First-principles data

formula; case; functional; remark; intrinsic coercive field from max. dE/dP along the path, forward switching [MV/cm]; E_c (intrinsic, max. path slope, backward) [MV/cm]
lanthanum-doped Hf0.5Zr0.5O2 in the polar Pca2_1 phase, La on 6.25% of cation sites with compensating V_O on 1.56% of O sites; (001) layer under equibiaxial strain of -3%, one Hf15Zr15La2O63 special quasi-random cell, domain-wall-free switching through Pbcm with oxygen displaced across the cation layers; r²SCAN; "the same calculation in r2SCAN+rVV10 missed its lab check; real films switch at far lower fields"; 19.2; 17.0
polar orthorhombic (Pca21) HfO2 with Si on 6.25% of the cation sites; (111) film, -1% biaxial strain, Hf30Si2O64 SQS cell, homogeneous polarization switching via the tetragonal phase; LDA; "the same calculation in r2SCAN+rVV10 missed its lab check; the tetragonal structure is distorted; real films switch at far lower fields"; 12.5; 12.1
wurtzite-type Al0.83Sc0.17N with yttrium substituted on 16.7% of the cation sites; stress-free, single Al32Sc8Y8N48 special quasirandom structure, collective polarization reversal through the hexagonal-BN-like intermediate; PBEsol; "the same calculation in r2SCAN+rVV10 missed its lab check; real films switch at far lower fields"; 14.1; 16.2
wurtzite-type Al0.75Sc0.25N with lanthanum substituted on 16.7% of the cation sites; biaxially strained (-2%) (0001) film, single Al28Sc12La8N48 SQS, coherent polarization reversal through the layered hexagonal phase; PBEsol; "the same calculation in r2SCAN+rVV10 missed its lab check; real films switch at far lower fields"; 32.6; 37.4